transition-state theory on optB88-vdW//r²SCAN+rVV10 predicts that the reaction O-H* + Mo(NtBu)2(NMe2)2 → O-Mo(NtBu)2(NMe2)* + HNMe2 (Mo(NtBu)2(NMe2)2 = bis(tert-butylimido)bis(dimethylamido)molybdenum) at a full inhibitor layer of (dimethylamino)trimethylsilane (bound by SiMe3(NMe2) + H* → SiC3H9* + C2H7N; 2.8 per nm²), less one molecule per cell, on OH-terminated amorphous SiO2 (4.1 OH nm⁻²) (1.45 nm² cell, gas at 10 Pa) (remark: not checked against measurements; one patch of a glass that a learned potential made; the slab has a lower form; with estimated vibrations) has an Arrhenius parameter Ea for the rate constant from the adsorbed state at 250 °C of 0.14 eV, a log10 k_fwd (k_fwd in s⁻¹, adsorbed reactant) at 250 °C of 9.9, a log10 of the reverse rate constant in s⁻¹ at 250 °C of 8.6 and a log10 of the reaction probability at 250 °C of -0.8. transition-state theory on rev-vdW-DF2//r²SCAN+rVV10 gives the reaction Ru(dmbd)(CO)3 → RuC9H10O3(NH2)* (in which the surface's Si-N bond parts, with what it took from the surface in brackets; Ru(dmbd)(CO)3 = tricarbonyl(2,3-dimethylbutadiene)ruthenium) at a full inhibitor layer of acetic acid (bound by AcOH + NH2* → C2H3O2* + NH3; 4.3 per nm²), less one molecule per cell, on amorphous Si3N4 film surface with NH2 and NH site densities of 4.3 and 4.3 nm⁻², respectively (1.16 nm² cell, gas at 10 Pa) (remark: not checked against measurements; an unconfirmed saddle; its edge-sharing tetrahedra may be unusually reactive; one patch of a glass that a learned potential made; the slab has a lower form; with estimated vibrations) an Arrhenius parameter Ea for the rate constant from the adsorbed state at 250 °C of 1.69 eV, a log10 k_fwd (k_fwd in s⁻¹, adsorbed reactant) at 250 °C of -4.9, a log10 of the reverse rate constant in s⁻¹ at 250 °C of -0.9 and a log10 of the reaction probability at 250 °C of -17.9. transition-state theory on rev-vdW-DF2//r²SCAN+rVV10 gives the reaction Mo(CO)6 → Mo(CO)6* (between the inhibitors) at a full inhibitor layer of ethanol (bound by EtOH → C2H5O* + ½ H2; 6.7 per nm²) on bare (110) face of tungsten (1.48 nm² cell, gas at 10 Pa) (remark: not checked against measurements; from a constrained structure, not a true saddle; the inhibitors move aside, over an unknown barrier; the top may be a constrained point on the way into the layer; with estimated vibrations) an Arrhenius parameter Ea for the rate constant from the adsorbed state at 250 °C of 2.84 eV, a log10 k_fwd (k_fwd in s⁻¹, adsorbed reactant) at 250 °C of -17.0, a log10 of the reverse rate constant in s⁻¹ at 250 °C of -21.6 and a log10 of the reaction probability at 250 °C of -31.1. transition-state theory on HSE06-D3(BJ)//r²SCAN+rVV10 gives the reaction O-H* + Mo(NMe2)4 → O-Mo(NMe2)3* + HNMe2 (Mo(NMe2)4 = tetrakis(dimethylamido)molybdenum) at a full inhibitor layer of bis(dimethylamino)dimethylsilane (bound by SiMe2(NMe2)2 + H* → SiC4H12N* + C2H7N; 1.8 per nm²), less one molecule per cell, on OH-terminated amorphous Al2O3 (7.2 OH nm⁻²) (1.11 nm² cell, gas at 10 Pa) (remark: not checked against measurements; an unconfirmed saddle; its electronic state is in doubt; one patch of a glass that a learned potential made; the slab has a lower form; with estimated vibrations) an Arrhenius parameter Ea for the rate constant from the adsorbed state at 250 °C of 0.59 eV and a log10 k_fwd (k_fwd in s⁻¹, adsorbed reactant) at 250 °C of 7.4. transition-state theory on r²SCAN+rVV10 predicts that the reaction HfCl4 → HfCl3* + Cl* at a full inhibitor layer of 3-hexyne (bound by hexyne → C6H9* + ½ H2; 3.2 per nm²) on bare (0001) face of ruthenium (1.57 nm² cell, gas at 10 Pa) (remark: not checked against measurements; an unconfirmed saddle; with estimated vibrations) has an Arrhenius parameter Ea for the rate constant from the adsorbed state at 250 °C of 0.96 eV, a log10(ν / s⁻¹) of the reaction out of the adsorbed state at 250 °C of 12.0, a log10 k_fwd (k_fwd in s⁻¹, adsorbed reactant) at 250 °C of 2.8, a log10 of the reverse rate constant in s⁻¹ at 250 °C of 9.7 and a log10(r_fwd / s⁻¹) per site at 250 °C, reverse reaction neglected of -6.0. transition-state theory on r²SCAN+rVV10 predicts that the reaction O-H* + HfCp(NMe2)3 → O-Hf(C5H5)(NMe2)2* + HNMe2 (HfCp(NMe2)3 = (cyclopentadienyl)tris(dimethylamido)hafnium) at a full inhibitor layer of trimethoxy(propyl)silane (bound by Si(nPr)(OMe)3 + H* → SiC5H13O2* + CH4O; 2.5 per nm²), less one molecule per cell, on amorphous HfO2 with 6.7 OH per nm² (1.19 nm² cell, gas at 10 Pa) (remark: not checked against measurements; one patch of a glass that a learned potential made; with estimated vibrations) has an Arrhenius parameter Ea for the rate constant from the adsorbed state at 250 °C of 1.55 eV, a log10(ν / s⁻¹) of the reaction out of the adsorbed state at 250 °C of 10.0, a log10 k_fwd (k_fwd in s⁻¹, adsorbed reactant) at 250 °C of -4.9, a log10 of the reverse rate constant in s⁻¹ at 250 °C of 9.0 and a log10 of the reaction probability at 250 °C of -14.9. transition-state theory on r²SCAN+rVV10 predicts that the reaction [CH3O3S]* + Mo(CO)6 → [CH3O3S]Mo(CO)5* + CO at a full inhibitor layer of methanesulfonic acid (bound by MeSO3H → CH3SO3* + ½ H2; 5.9 per nm²), less one molecule per cell, on bare (110) face of molybdenum (1.54 nm² cell, gas at 10 Pa) (remark: not checked against measurements; the reference layer relaxed to a lower form; with estimated vibrations) has an Arrhenius parameter Ea for the rate constant from the adsorbed state at 250 °C of 1.01 eV, a log10(ν / s⁻¹) of the reaction out of the adsorbed state at 250 °C of 9.0, a log10 k_fwd (k_fwd in s⁻¹, adsorbed reactant) at 250 °C of -0.8, a log10 of the reverse rate constant in s⁻¹ at 250 °C of 8.5 and a log10 of the reaction probability at 250 °C of -13.8. transition-state theory on r²SCAN+rVV10 gives the reaction Ru(EtCp)2 → C14H17Ru* + H* (by C-H scission; Ru(EtCp)2 = bis(ethylcyclopentadienyl)ruthenium) at a full inhibitor layer of butylphosphonic acid (bound by BuPO3H2 → PC4H10O3* + ½ H2; 5.4 per nm²) on bare Cu(111) (1.48 nm² cell, gas at 10 Pa) (remark: not checked against measurements; a surface atom is drawn up, over an unknown barrier; from a constrained structure, not a true saddle; with estimated vibrations) an Arrhenius parameter Ea for the rate constant from the adsorbed state at 250 °C of 3.72 eV, a log10(ν / s⁻¹) of the reaction out of the adsorbed state at 250 °C of 13.9, a log10 k_fwd (k_fwd in s⁻¹, adsorbed reactant) at 250 °C of -21.9 and a log10 of the reaction probability at 250 °C of -35.5.